Computed values

At the PET-OMAD-S (machine-learned potential) level, SrNa2S2 [I4/mmm] (on the lattice of SrAg2S2) shows an elastic constant C44 of 8.43 GPa and a Poisson's ratio (Hill average) of 0.359.